Simulation summary

[DD-r2SCAN] monoclinic ZrO2 in P2_1/c, no. 14, Hf-on-Zr substitution (Hf(Zr)), most stable geometry for each charge state (remark: not checked against measurements): relaxation volume of the defect with charge 0 = -0.7 Å³, biaxial strain coefficient of the formation energy, (001) plane, tensile strain positive, charge state q = 0 = 12 meV/%, strain derivative of the defect formation energy under uniaxial tension along [100], charge state 0 = 3 meV/%
[HSE06 on r2SCAN geometries] amorphous InGaZnO4 (cooled at 3 K/ps), Ga atom (bonded to 5 O; 3.82 Å from the defect) at interstitial H (charge +1; as a hydroxyl; nearest metals Ga at 2.3 Å, Zn at 2.4 Å, Zn at 2.5 Å, Ga at 2.6 Å and Zn at 3.2 Å) (remark: such values missed their lab check; a learned potential made the glass): quadrupole interaction constant C_Q of the ⁷¹Ga nucleus = -7.0 MHz
[DFT-r2SCAN] Al1 N1 in P6_3mc, no. 186, ordered substitutional alloy with C occupying 1/8 of the N sites, wurtzite structure, neutral Al8N7C cell of symmetry Cm, in shear on (10-10) along [-12-10], other stresses relaxed (remark: not checked against measurements; the cell distorts with no load, and only one orientation of that was followed; earlier instabilities weren't tested): theoretical strength in shear τ_th (first local maximum of the Cauchy stress) = 17.2 GPa, shear strain (engineering) at peak stress = 21 %, relative change in theoretical shear strength compared with the undoped material = -13.5 %
[harmonic transition-state theory on rev-vdW-DF2] the reaction Ti(NH)Cl3* + H* → Ti(NH)Cl2* + HCl* on N/Ti-terminated TiN(100) (remark: this method missed its lab check on barriers; only an estimate, as no saddle converged; a reactant or product has no intact minimum): 200 °C forward rate constant per site at unit coverages, log10(k/s⁻¹) = -14.8, 300 °C forward rate constant per site at unit coverages, log10(k/s⁻¹) = -9.6, 400 °C forward rate constant per site at unit coverages, log10(k/s⁻¹) = -6.0
[r2SCAN+rVV10] Ru(0001) with an adatom, reaction Ru* + 2 Hacac(g) → Ru(acac)2(g) + H2(g) at the added Ru atom (originally bonded to 3 Ru), 1.57 nm² slab cell (remark: not checked against measurements): overall reaction energy, normalized per atom removed = 0.56 eV
[r2SCAN with HSE06 band edges] B-Nb2O5, interstitial Ru atom (Ru(i)), under the most favourable growth conditions for the dopant, Δμ_Ru = 0 eV relative to the elemental phase (remark: a lower state may be missing; not checked against measurements): E_f(q = +3, E_F = E_VBM) = -7.01 eV, E_f(q = +2, E_F = E_VBM) = -4.86 eV, formation energy with the Fermi level at midgap = -0.92 eV
[harmonic transition-state theory on RPBE//rev-vdW-DF2] splitting of CCHCHCHCO* into co-products CHCHCHC* and CO* on the (111) face of rhodium: lg(k_fwd/s⁻¹) at 200 °C = 8.6, lg(k_fwd/s⁻¹) at 300 °C = 9.5, lg(k_fwd/s⁻¹) at 400 °C = 10.1, log10(k_rev/s⁻¹) at 300 °C, per site at unit coverages = 1.1
[LC-ωPBE-D3(BJ)/SMD//B3LYP-D4 with no outer waters and a literature proton hydration energy] acid dissociation [Te(OH)6] ⇌ [TeO(OH)5]⁻ + H⁺ in water (remark: the same calculation in ωB97M-V/SMD missed its lab check; the method's mean absolute error on like measurements is 4.1 log units): acid dissociation constant (pKa) at 25 °C = 10.4